Simulation summary

[r2SCAN ΔSCF] non-crystalline In-Zn oxide of metal composition In:Zn = 1:5, O atom (neighbours Zn at 1.91 Å (which has 3 O), Zn at 2.07 Å (4 O), Zn at 2.14 Å (4 O), In at 2.14 Å (5 O); 2.35 Å from the defect) at an O vacancy (charge +2; the missing O was bonded to 1 In and 3 Zn; nearest metals Zn at 1.7 Å, Zn at 1.9 Å, Zn at 2.5 Å, In at 2.7 Å and Zn at 3.3 Å) (remark: not checked against measurements; a learned potential made the glass; includes a lasting rearrangement of the glass; without the cell's charged background, about 0.2 eV higher per unit of positive charge): O 1s XPS binding energy shift vs. the mean over O atoms in the defect-free film = 0.76 eV